{"compound": "BaCuO2(O2)", "space_group": "P-1", "system": "T/K = 300", "method": "DFT-r2SCAN", "upper cut-off frequency enclosing 90% of the integrated spectral thermal conductivity κ(ω) for 100 nm grains [cm^-1]": 128}
{"compound": "K2Al2Sb2O7", "space_group": "P-3m1", "system": "T/K = 300", "method": "DFT-r2SCAN", "upper cut-off frequency enclosing 90% of the integrated spectral thermal conductivity κ(ω) for 100 nm grains [cm^-1]": 245}
{"compound": "Dy2Zn(SO4)2(TeO3)2", "space_group": "P-1", "system": "T/K = 300", "method": "DFT-r2SCAN", "upper cut-off frequency enclosing 90% of the integrated spectral thermal conductivity κ(ω) for 100 nm grains [cm^-1]": 198}
{"compound": "bütschliite K2Ca(CO3)2", "system": "T/K = 300", "method": "DFT-r2SCAN", "upper cut-off frequency enclosing 90% of the integrated spectral thermal conductivity κ(ω) for 100 nm grains [cm^-1]": 210}